DFT-HSE06 gives a (001) surface slab of Ni<sub>2</sub>Co (about 12 Å thick ({111} on the underlying cubic axes), with Cu for the outermost Ni) a calculated band gap of 0.00 eV.
HISS predicts that Al<sub>2</sub>Pt<sub>5</sub>Y [I4/mmm] has a calculated band gap of 0.00 eV.
DFT-PBEsol predicts that the (101) surface of PdTl2Br2Cl4 [I4/mmm] (11.3 Å film) has a calculated band gap of 0.76 eV.
DFT-HSE06 gives the (11-20) surface of NbV2C2 [R-3m] (9.0 Å film) a calculated band gap of 0.00 eV.